Simulation summary

bare β-Si$_3$N$_4$ (10$\bar{1}$0) surface, N atom (bonded to 2 C and Si, and to Si of the surface) of intact adsorbed SiMe3(NMe2), surface coverage 0.76 nm⁻² / r2SCAN ΔSCF on r2SCAN+rVV10 geometries (remark: its lab check passed, but had no case like this; a bond of the surface opens) / N 1s core ionization energy (relative to the vacuum level of the surface with no adsorbate, calibrated using one experimental peak) 406.53 eV / N 1s core-level shift with respect to the substrate line 3.01 eV / initial-state term of ΔE$_B$(N 1s) relative to the substrate line 2.67 eV / final-state contribution to the N 1s core-level shift relative to the substrate peak 0.34 eV